Calculated properties

bond scission of adsorbed CF₃ that gives CF₂* and F* on iridium (211) | r2SCAN+rVV10//rev-vdW-DF2 (remark: the same calculation in rev-vdW-DF2 missed its lab check) | transition-state energy relative to the adsorbed reactant: 0.07 eV
surface dissociation step AlClI₃* + * → AlClI₂* + I* on Al/Ir-terminated IrAl(110) | RPBE//rev-vdW-DF2 (remark: a bond is so stretched that an adsorbate may be little more than its pieces; the saddle has no imaginary mode on a rigid slab; further bonds break past the saddle) | transition-state energy relative to the adsorbed reactant: 0.02 eV
bond scission of adsorbed C₂H₂ that gives CHC* and H* on ruthenium (101̄5) | RPBE//rev-vdW-DF2 | transition-state energy relative to the adsorbed reactant: 0.15 eV | transition-state energy relative to the gas-phase reactant: -2.30 eV
elementary step *Al(N(CH₃)₂)(Me-amd) → *Al(Me-amd) + *N(CH₃)₂ over Al/Sc-terminated Al₃Sc(111), Me-amd: N,N'-dimethylacetamidinate | RPBE//rev-vdW-DF2 | transition-state energy relative to the adsorbed reactant: 1.14 eV
bond scission of adsorbed CH₃CCHC(CH₂)O that gives CH₂CCHC(CH₂)O* and H* on molybdenum (110) | rev-vdW-DF2 (remark: this method missed its lab check) | transition-state energy relative to the adsorbed reactant: 0.51 eV
reaction SiCl* → Cl* + Si* on Si-terminated ZrSi2(021) (axes c < a < b) | r2SCAN+rVV10//rev-vdW-DF2 (remark: the same calculation in rev-vdW-DF2 missed its lab check) | transition-state energy relative to the adsorbed reactant: 0.83 eV
elementary step *SiH₃Cl → *SiH₂Cl + *H on the Si/Ti-terminated (131) facet of TiSi₂ (C54 structure, a < b < c) | optB88-vdW//rev-vdW-DF2 (remark: the same calculation in rev-vdW-DF2 missed its lab check; it probably has a faster way to split) | transition-state energy relative to the adsorbed reactant: 0.03 eV | transition-state energy relative to the gas-phase reactant: -1.48 eV
bond scission in Mo(NH)I₃* to give MoI₃* and NH* on a β-Mo₂N(001) slab terminated by Mo and N atoms | rev-vdW-DF2 (remark: this method missed its lab check; the program warned about an electronic state; only an estimate, as no saddle converged) | transition-state energy relative to the adsorbed reactant: 0.94 eV